Calculated properties

* Zr2Ga(11-20) [P6_3/mmc], 9.6 Å thick film: HSE12s (remark: doubtful: it includes the strain energy of another functional's geometry) γ_surf 1.76 J m⁻²
* L12 Ni3Fe(311), 6.3 Å thick film: EAM (force field) γ_surf 2.05 J m⁻²
* Ba2CaF6(010) [Immm], 11.9 Å thick film: DFT (PBEsol) γ_surf 1.20 J m⁻²
* Mo2As3(001) [P2_1/m], 8.6 Å thick film: HSE06 hybrid DFT (remark: doubtful: it includes the strain energy of another functional's geometry) γ_surf 1.48 J m⁻²
* CsMgInAs2(010) [C2/m], 4.4 Å thick film: DFT (PBEsol) γ_surf 0.43 J m⁻²
* Au3Cu3Ga(0001) [P6_3/m], 6.7 Å thick film: r2SCAN meta-GGA γ_surf 0.99 J m⁻²
* Mg2ZnO3(010) [Cmmm], 12.7 Å thick film: MACE-MPA-0 (machine-learned potential) γ_surf 0.65 J m⁻²
* MnCo2(010) [Cmcm], 6.3 Å thick film: DFT (PBEsol) γ_surf 3.45 J m⁻²
* Ni3CuAl2(110) [P4/mmm], 6.1 Å thick film: PET-OMat-S (machine-learned potential) γ_surf 1.63 J m⁻²
* Sc4TiO4Se4(110) [C2/m], 10.1 Å thick film: HSEsol (remark: doubtful: it includes the strain energy of another functional's geometry) γ_surf 0.81 J m⁻²
* Ti8In(001) [I4/mmm], 5.9 Å thick film: r²SCAN+rVV10 γ_surf 2.01 J m⁻²
* Zr8Au(001) [I4/mmm], 6.3 Å thick film: r2SCAN meta-GGA γ_surf 1.56 J m⁻²
* Sc3Rh2Al [P4/mmm], (110) surface, 6.8 Å film: r2SCAN meta-GGA γ_surf 1.61 J m⁻²
* LaRhSb2(100) [P4/nmm], 13.1 Å thick film: r²SCAN+D3(BJ) γ_surf 1.03 J m⁻²
* Y2CuO4 [Cmce], (110) surface, 9.8 Å film: DFT (PBEsol) γ_surf 1.56 J m⁻²
* Ti4AlGeN2(11-20) [P-6m2], 6.0 Å thick film: HSE06 hybrid DFT (remark: doubtful: it includes the strain energy of another functional's geometry) γ_surf 2.15 J m⁻²
* PtPd2Ge4(11-20) [R-3m], 7.9 Å thick film: r2SCAN meta-GGA γ_surf 1.01 J m⁻²
* Nb2W(001) [I4/mmm], 4.9 Å thick film: SG4 γ_surf 2.79 J m⁻²
* SrPtH4(001) [Immm], 14.0 Å thick film: DFT (PBEsol) γ_surf 0.27 J m⁻²
* LiYCu2P2(10-10) [P-3m1], 13.6 Å thick film: DFT (PBEsol) γ_surf 1.72 J m⁻²
* TiV5 [Cmmm], (100) surface, 4.3 Å film: r²SCAN+D3(BJ) γ_surf 2.89 J m⁻²
* BaLaAgS3(010) [P2_1/m], 6.4 Å thick film: r2SCAN meta-GGA γ_surf 0.81 J m⁻²
* V4GaGeC2(11-20) [P-6m2], 7.3 Å thick film: r²SCAN+D3(BJ) γ_surf 3.11 J m⁻²
* Y2CrMnO6(010) [P2_1/c], 5.6 Å thick film: PET-OMat-S (machine-learned potential) (remark: not the ground state) γ_surf 1.18 J m⁻²